reaction Ir(acac)3(g) + 57/4 O2(g) → Ir(s) + 9 CO2(g) + 6 CO(g) + 21/2 H2O(g), acac: acetylacetonate
functional: optB88-vdW//rev-vdW-DF2
remark: this method missed its lab check, putting depositions too far uphill
reaction energy without zero-point or thermal corrections: -52.01 eV
reaction Gibbs energy at 200 °C with all gaseous species at partial pressures of 1 bar: -59.57 eV
reaction Gibbs energy at 300 °C with all gaseous species at partial pressures of 1 bar: -61.09 eV
reaction Gibbs energy at 400 °C with all gaseous species at partial pressures of 1 bar: -62.60 eV

the reaction MoO2I2(g) + 2 SiH4(g) → Mo(s) + 2 SiO(g) + 3 H2(g) + 2 HI(g)
functional: rev-vdW-DF2
remark: this method missed its lab check, putting depositions too far uphill
reaction energy without zero-point or thermal corrections: 3.19 eV
reaction Gibbs energy at 200 °C with all gaseous species at partial pressures of 1 bar: 0.54 eV
reaction Gibbs energy at 300 °C with all gaseous species at partial pressures of 1 bar: 0.04 eV
reaction Gibbs energy at 400 °C with all gaseous species at partial pressures of 1 bar: -0.46 eV

reaction Ru(tmm)(CO)3(g) → Ru(s) + 2 C2H2(g) + 3 CO(g) + H2(g), tmm: trimethylenemethane
functional: RPBE//rev-vdW-DF2
remark: this method missed its lab check, putting depositions too far uphill
reaction energy without zero-point or thermal corrections: 6.42 eV
reaction Gibbs energy at 200 °C with all gaseous species at partial pressures of 1 bar: 2.35 eV
reaction Gibbs energy at 300 °C with all gaseous species at partial pressures of 1 bar: 1.61 eV
reaction Gibbs energy at 400 °C with all gaseous species at partial pressures of 1 bar: 0.87 eV

reaction 2/3 Ru3(CO)12(g) + 6 SiH2I2(g) → Ru2Si3(s) + 3 SiI4(g) + 8 CO(g) + 6 H2(g)
functional: rev-vdW-DF2
remark: this method missed its lab check, putting depositions too far uphill
reaction energy without zero-point or thermal corrections: 2.81 eV
reaction Gibbs energy at 200 °C with all gaseous species at partial pressures of 1 bar: -3.83 eV
reaction Gibbs energy at 300 °C with all gaseous species at partial pressures of 1 bar: -5.07 eV
reaction Gibbs energy at 400 °C with all gaseous species at partial pressures of 1 bar: -6.31 eV

reaction 3 Rh(Me-amd)(CO)2(g) + 4 SiH4(g) → Rh3Si4(s) + 9/4 HMe-amd(g) + 3/4 CH3NCCH2(g) + 3/4 HCN(g) + 6 CO(g) + 8 H2(g), HMe-amd: N,N'-dimethylacetamidine, Me-amd: N,N'-dimethylacetamidinate
functional: rev-vdW-DF2
remark: this method missed its lab check, putting depositions too far uphill
reaction energy without zero-point or thermal corrections: -0.14 eV
reaction Gibbs energy at 200 °C with all gaseous species at partial pressures of 1 bar: -7.20 eV
reaction Gibbs energy at 300 °C with all gaseous species at partial pressures of 1 bar: -8.53 eV
reaction Gibbs energy at 400 °C with all gaseous species at partial pressures of 1 bar: -9.87 eV

reaction Rh(acac)3(g) + 57/2 O3(g) → Rh(s) + 9 CO2(g) + 6 CO(g) + 57/2 O2(g) + 21/2 H2O(g), acac: acetylacetonate
functional: optB88-vdW//rev-vdW-DF2
remark: this method missed its lab check, putting depositions too far uphill
reaction energy without zero-point or thermal corrections: -90.34 eV
reaction Gibbs energy at 200 °C with all gaseous species at partial pressures of 1 bar: -107.89 eV
reaction Gibbs energy at 300 °C with all gaseous species at partial pressures of 1 bar: -111.53 eV
reaction Gibbs energy at 400 °C with all gaseous species at partial pressures of 1 bar: -115.09 eV

deposition of TiSi2(s) from Ti(C6H6)2(g) and 2 SiH4(g), releasing 2 C6H6(g) and 4 H2(g)
functional: optB88-vdW//rev-vdW-DF2
remark: this method missed its lab check, putting depositions too far uphill
reaction energy without zero-point or thermal corrections: -1.65 eV
reaction Gibbs energy at 200 °C with all gaseous species at partial pressures of 1 bar: -3.32 eV
reaction Gibbs energy at 300 °C with all gaseous species at partial pressures of 1 bar: -3.65 eV
reaction Gibbs energy at 400 °C with all gaseous species at partial pressures of 1 bar: -3.99 eV

reaction MoCl5(g) + 9 SiH3Cl(g) → MoSi2(s) + 7 SiCl2(g) + 27/2 H2(g)
functional: optB88-vdW//rev-vdW-DF2
remark: this method missed its lab check, putting depositions too far uphill
reaction energy without zero-point or thermal corrections: 4.97 eV
reaction Gibbs energy at 200 °C with all gaseous species at partial pressures of 1 bar: -1.88 eV
reaction Gibbs energy at 300 °C with all gaseous species at partial pressures of 1 bar: -3.15 eV
reaction Gibbs energy at 400 °C with all gaseous species at partial pressures of 1 bar: -4.42 eV